Relaxed structures from a DFT study of these cases, among others:
- the reaction H(surface) + HCl(g) → Cl(surface) + H2(g) on Si(110), with one H on each top Si atom, after replacing 0.8 H per nm² by Cl
- the reaction H(surface) + 1/2 Cl2(g) → Cl(surface) + 1/2 H2(g) on Si(110), with one H on each top Si atom, after replacing 0.8 H per nm² by Cl
- the removal of one surface atom as SiCl(g) on Si(110), with one H on each top Si atom, after replacing 0.8 H per nm² by Cl
- the removal of one surface atom as SiH(g) on Si(110), with one H on each top Si atom
- the reaction H(surface) + HCl(g) → Cl(surface) + H2(g) on Si(110), with one H on each top Si atom, after replacing 2.4 H per nm² by Cl
- the reaction H(surface) + 1/2 Cl2(g) → Cl(surface) + 1/2 H2(g) on Si(110), with one H on each top Si atom, after replacing 2.4 H per nm² by Cl
- the removal of one surface atom as SiCl(g) on Si(110), with one H on each top Si atom, after replacing 2.4 H per nm² by Cl
- the removal of one surface atom as SiCl2(g) on Si(110), with one H on each top Si atom, after replacing 2.4 H per nm² by Cl

They can include metastable forms and reference structures, such as a clean host or a free molecule. Learned potentials proposed many of the starting structures, and made any amorphous part.

The surface at one coverage (ClH23Si60), relaxed in r2SCAN+rVV10 with the first 24 atoms held:
84
Lattice="11.531 0 0 0 10.8715 0 0 0 30" pbc="T T F"
H 0 0.874 2
H 3.844 0.874 2
H 7.687 0.874 2
H 1.922 3.203 2
H 5.766 3.203 2
H 9.609 3.203 2
H 0 6.309 2
H 3.844 6.309 2
H 7.687 6.309 2
H 1.922 8.639 2
H 5.766 8.639 2
H 9.609 8.639 2
Si 0 0 3.214
Si 3.844 0 3.214
Si 7.687 0 3.214
Si 1.922 4.077 3.214
Si 5.766 4.077 3.214
Si 9.609 4.077 3.214
Si 0 5.436 3.214
Si 3.844 5.436 3.214
Si 7.687 5.436 3.214
Si 1.922 9.513 3.214
Si 5.766 9.513 3.214
Si 9.609 9.513 3.214
Si 0.001 1.359 5.127
Si 3.844 1.359 5.127
Si 7.688 1.358 5.129
Si 1.922 2.719 5.128
Si 5.767 2.718 5.127
Si 9.609 2.718 5.127
Si -0.001 6.796 5.127
Si 3.846 6.796 5.127
Si 7.688 6.796 5.13
Si 1.922 8.151 5.127
Si 5.766 8.155 5.13
Si 9.61 8.155 5.13
Si 1.923 4.086 7.042
Si 5.767 4.08 7.044
Si 9.611 4.08 7.044
Si 0 5.441 7.048
Si 3.847 5.441 7.048
Si 1.923 9.508 7.045
Si 0.003 10.867 7.043
Si 3.843 10.867 7.043
Si 7.689 10.867 7.047
Si 7.689 5.438 7.052
Si 5.767 9.509 7.052
Si 9.611 9.509 7.053
Si 5.766 2.707 8.95
Si 9.613 2.707 8.95
Si 0.011 1.363 8.953
Si 3.837 1.363 8.953
Si 7.689 1.351 8.967
Si 1.924 2.73 8.959
Si 0.002 6.796 8.971
Si 3.846 6.796 8.971
Si 7.689 6.804 8.977
Si 1.924 8.155 8.971
Si 5.764 8.16 8.983
Si 9.615 8.16 8.983
Si 7.69 5.375 10.848
Si 0.009 0.012 10.867
Si 3.839 0.012 10.867
Si 1.924 4.087 10.878
Si 5.754 4.061 10.866
Si 9.626 4.061 10.866
Si 0 5.427 10.881
Si 3.848 5.427 10.881
Si 1.924 9.533 10.875
Si 5.756 9.54 10.887
Si 9.623 9.54 10.887
Si 7.69 10.866 10.886
H 0.017 0.891 12.077
H 3.831 0.891 12.077
H 7.69 0.881 12.09
H 1.924 3.208 12.087
H 5.773 3.196 12.084
H 9.605 3.196 12.084
H 3.859 6.294 12.097
H 11.52 6.293 12.097
H 1.924 8.665 12.091
H 5.715 8.686 12.108
H 9.664 8.686 12.108
Cl 7.689 6.497 12.612

The surface at one coverage (Cl3H21Si60), relaxed in r2SCAN+rVV10 with the first 24 atoms held:
84
Lattice="11.531 0 0 0 10.8715 0 0 0 30" pbc="T T F"
H 0 0.874 2
H 3.844 0.874 2
H 7.687 0.874 2
H 1.922 3.203 2
H 5.766 3.203 2
H 9.609 3.203 2
H 0 6.309 2
H 3.844 6.309 2
H 7.687 6.309 2
H 1.922 8.639 2
H 5.766 8.639 2
H 9.609 8.639 2
Si 0 0 3.214
Si 3.844 0 3.214
Si 7.687 0 3.214
Si 1.922 4.077 3.214
Si 5.766 4.077 3.214
Si 9.609 4.077 3.214
Si 0 5.436 3.214
Si 3.844 5.436 3.214
Si 7.687 5.436 3.214
Si 1.922 9.513 3.214
Si 5.766 9.513 3.214
Si 9.609 9.513 3.214
Si 0 1.36 5.125
Si 3.845 1.36 5.125
Si 7.688 1.358 5.132
Si 1.922 2.718 5.128
Si 5.767 2.719 5.128
Si 9.609 2.719 5.128
Si -0.001 6.795 5.128
Si 3.846 6.795 5.128
Si 7.688 6.797 5.129
Si 1.922 8.151 5.128
Si 5.766 8.154 5.128
Si 9.61 8.154 5.128
Si 1.923 4.084 7.041
Si 5.769 4.08 7.046
Si 9.609 4.08 7.046
Si 0.002 5.439 7.049
Si 3.845 5.44 7.049
Si 1.923 9.515 7.046
Si 0.001 10.87 7.041
Si 3.845 10.87 7.04
Si 7.689 10.862 7.05
Si 7.689 5.439 7.05
Si 5.766 9.507 7.05
Si 9.612 9.507 7.05
Si 0.008 1.375 8.942
Si 3.84 1.375 8.942
Si 7.689 1.347 8.975
Si 1.924 2.739 8.964
Si 5.771 2.709 8.954
Si 9.607 2.709 8.954
Si 0.007 6.794 8.973
Si 3.841 6.794 8.974
Si 7.689 6.793 8.981
Si 5.762 8.148 8.971
Si 9.617 8.147 8.971
Si 1.924 8.16 8.973
Si 1.924 9.587 10.849
Si 3.856 0.035 10.861
Si 11.523 0.035 10.861
Si 1.924 4.096 10.886
Si 5.747 4.062 10.867
Si 9.632 4.062 10.867
Si 3.852 5.429 10.882
Si 7.689 5.367 10.858
Si 11.526 5.429 10.882
Si 5.738 9.514 10.881
Si 9.64 9.514 10.881
Si 7.689 10.807 10.866
H 0.007 0.899 12.079
H 3.84 0.899 12.079
H 1.924 3.209 12.088
H 5.73 3.21 12.089
H 9.648 3.21 12.089
H 3.896 6.283 12.102
H 11.483 6.283 12.101
H 5.704 8.672 12.108
H 9.675 8.672 12.108
Cl 7.689 1.066 12.621
Cl 7.689 6.504 12.609
Cl 1.924 8.462 12.608

The surface at one coverage (Cl6H18Si60), relaxed in r2SCAN+rVV10 with the first 24 atoms held:
84
Lattice="11.531 0 0 0 10.8715 0 0 0 30" pbc="T T F"
H 0 0.874 2
H 3.844 0.874 2
H 7.687 0.874 2
H 1.922 3.203 2
H 5.766 3.203 2
H 9.609 3.203 2
H 0 6.309 2
H 3.844 6.309 2
H 7.687 6.309 2
H 1.922 8.639 2
H 5.766 8.639 2
H 9.609 8.639 2
Si 0 0 3.214
Si 3.844 0 3.214
Si 7.687 0 3.214
Si 1.922 4.077 3.214
Si 5.766 4.077 3.214
Si 9.609 4.077 3.214
Si 0 5.436 3.214
Si 3.844 5.436 3.214
Si 7.687 5.436 3.214
Si 1.922 9.513 3.214
Si 5.766 9.513 3.214
Si 9.609 9.513 3.214
Si 0.001 1.36 5.128
Si 3.844 1.36 5.128
Si 7.688 1.36 5.128
Si 1.922 2.718 5.128
Si 5.766 2.718 5.128
Si 9.61 2.718 5.128
Si 0.001 6.796 5.128
Si 3.844 6.796 5.128
Si 7.688 6.796 5.128
Si 1.922 8.154 5.128
Si 5.766 8.154 5.128
Si 9.61 8.154 5.128
Si 1.923 4.078 7.046
Si 5.767 4.078 7.046
Si 9.611 4.078 7.046
Si 0.001 5.434 7.046
Si 3.845 5.434 7.046
Si 7.689 5.434 7.046
Si 1.923 9.513 7.046
Si 5.767 9.513 7.046
Si 9.611 9.513 7.046
Si 0.001 10.869 7.046
Si 3.845 10.869 7.046
Si 7.689 10.869 7.046
Si 0.002 1.369 8.96
Si 3.846 1.369 8.96
Si 7.689 1.369 8.96
Si 1.924 2.72 8.964
Si 5.768 2.72 8.964
Si 9.611 2.72 8.963
Si 0.002 6.804 8.96
Si 3.846 6.804 8.96
Si 7.689 6.804 8.96
Si 1.924 8.156 8.964
Si 5.768 8.156 8.963
Si 9.611 8.156 8.964
Si 1.924 4.088 10.872
Si 5.768 4.088 10.872
Si 9.611 4.088 10.872
Si 0.002 5.415 10.851
Si 3.846 5.416 10.851
Si 7.689 5.415 10.851
Si 1.924 9.524 10.872
Si 5.768 9.524 10.872
Si 9.611 9.524 10.872
Si 0.002 10.851 10.851
Si 3.846 10.851 10.851
Si 7.689 10.851 10.851
H 1.924 3.277 12.115
H 5.767 3.277 12.115
H 9.611 3.277 12.115
H 1.924 8.713 12.115
H 5.767 8.713 12.115
H 9.611 8.713 12.115
Cl 0.002 1.106 12.6
Cl 3.846 1.106 12.6
Cl 7.689 1.106 12.599
Cl 0.002 6.542 12.6
Cl 3.846 6.542 12.6
Cl 7.689 6.542 12.6

The surface at one coverage (Cl9H15Si60), relaxed in r2SCAN+rVV10 with the first 24 atoms held:
84
Lattice="11.531 0 0 0 10.8715 0 0 0 30" pbc="T T F"
H 0 0.874 2
H 3.844 0.874 2
H 7.687 0.874 2
H 1.922 3.203 2
H 5.766 3.203 2
H 9.609 3.203 2
H 0 6.309 2
H 3.844 6.309 2
H 7.687 6.309 2
H 1.922 8.639 2
H 5.766 8.639 2
H 9.609 8.639 2
Si 0 0 3.214
Si 3.844 0 3.214
Si 7.687 0 3.214
Si 1.922 4.077 3.214
Si 5.766 4.077 3.214
Si 9.609 4.077 3.214
Si 0 5.436 3.214
Si 3.844 5.436 3.214
Si 7.687 5.436 3.214
Si 1.922 9.513 3.214
Si 5.766 9.513 3.214
Si 9.609 9.513 3.214
Si 0 1.358 5.125
Si 3.844 1.358 5.125
Si 7.688 1.358 5.125
Si 1.922 2.722 5.123
Si 5.766 2.722 5.123
Si 9.61 2.722 5.123
Si 0 6.796 5.134
Si 3.844 6.796 5.134
Si 7.688 6.796 5.134
Si 1.922 8.148 5.128
Si 5.766 8.148 5.128
Si 9.61 8.148 5.128
Si 1.923 4.11 7.018
Si 5.766 4.11 7.018
Si 9.61 4.11 7.018
Si 0.001 10.836 7.022
Si 3.845 10.836 7.022
Si 7.688 10.836 7.022
Si 0.001 5.463 7.077
Si 3.845 5.463 7.077
Si 7.688 5.463 7.077
Si 1.923 9.485 7.062
Si 5.766 9.485 7.062
Si 9.61 9.485 7.062
Si 0.002 1.381 8.877
Si 3.845 1.381 8.877
Si 7.689 1.381 8.877
Si 1.923 2.707 8.877
Si 5.767 2.707 8.877
Si 9.611 2.707 8.877
Si 0.001 6.795 9.046
Si 3.845 6.795 9.046
Si 7.689 6.795 9.046
Si 1.923 8.151 9.018
Si 5.767 8.151 9.018
Si 9.61 8.151 9.018
Si 0.001 0.071 10.803
Si 3.844 0.071 10.803
Si 7.688 0.071 10.803
Si 1.923 3.998 10.806
Si 5.766 3.998 10.806
Si 9.61 3.998 10.806
Si 0.001 5.301 10.875
Si 3.845 5.301 10.876
Si 7.688 5.301 10.875
Si 1.923 9.627 10.857
Si 5.766 9.627 10.857
Si 9.61 9.627 10.857
H 1.922 3.162 12.028
H 5.767 3.162 12.028
H 9.61 3.162 12.028
Cl 0.001 1.163 12.56
Cl 3.845 1.164 12.56
Cl 7.689 1.163 12.56
Cl 1.924 8.787 12.732
Cl 5.767 8.787 12.732
Cl 9.611 8.787 12.732
Cl 0.002 6.07 12.791
Cl 3.846 6.07 12.791
Cl 7.689 6.07 12.791

The surface at one coverage (Cl12H12Si60), relaxed in r2SCAN+rVV10 with the first 24 atoms held:
84
Lattice="11.531 0 0 0 10.8715 0 0 0 30" pbc="T T F"
H 0 0.874 2
H 3.844 0.874 2
H 7.687 0.874 2
H 1.922 3.203 2
H 5.766 3.203 2
H 9.609 3.203 2
H 0 6.309 2
H 3.844 6.309 2
H 7.687 6.309 2
H 1.922 8.639 2
H 5.766 8.639 2
H 9.609 8.639 2
Si 0 0 3.214
Si 3.844 0 3.214
Si 7.687 0 3.214
Si 1.922 4.077 3.214
Si 5.766 4.077 3.214
Si 9.609 4.077 3.214
Si 0 5.436 3.214
Si 3.844 5.436 3.214
Si 7.687 5.436 3.214
Si 1.922 9.513 3.214
Si 5.766 9.513 3.214
Si 9.609 9.513 3.214
Si 0.001 1.359 5.13
Si 3.844 1.359 5.13
Si 7.688 1.359 5.13
Si 1.922 2.717 5.126
Si 5.766 2.717 5.126
Si 9.61 2.717 5.126
Si 0.001 6.795 5.13
Si 3.844 6.795 5.13
Si 7.688 6.795 5.13
Si 1.922 8.153 5.126
Si 5.766 8.153 5.126
Si 9.61 8.153 5.126
Si 1.923 4.082 7.04
Si 5.767 4.082 7.04
Si 9.61 4.082 7.04
Si 0.001 5.431 7.047
Si 3.845 5.431 7.047
Si 7.689 5.431 7.047
Si 1.923 9.518 7.04
Si 5.767 9.518 7.04
Si 9.61 9.518 7.04
Si 0.001 10.867 7.047
Si 3.845 10.867 7.047
Si 7.688 10.867 7.047
Si 1.923 2.702 8.938
Si 5.767 2.702 8.938
Si 9.611 2.702 8.938
Si 1.923 8.138 8.938
Si 5.767 8.138 8.938
Si 9.611 8.138 8.938
Si 0.002 1.375 8.952
Si 3.845 1.375 8.952
Si 7.689 1.375 8.952
Si 0.002 6.81 8.952
Si 3.845 6.81 8.952
Si 7.689 6.81 8.952
Si 1.923 4.106 10.798
Si 5.767 4.106 10.798
Si 9.61 4.106 10.798
Si 0.001 5.4 10.814
Si 3.845 5.4 10.814
Si 7.688 5.4 10.814
Si 1.923 9.542 10.798
Si 5.767 9.542 10.798
Si 9.61 9.542 10.798
Si 0.001 10.835 10.814
Si 3.845 10.835 10.814
Si 7.688 10.835 10.814
Cl 0.002 0.727 12.715
Cl 3.845 0.727 12.715
Cl 7.689 0.727 12.715
Cl 1.924 3.271 12.667
Cl 5.767 3.272 12.667
Cl 9.611 3.272 12.667
Cl 0.002 6.163 12.715
Cl 3.845 6.163 12.715
Cl 7.689 6.163 12.715
Cl 1.924 8.707 12.667
Cl 5.767 8.707 12.667
Cl 9.611 8.707 12.667
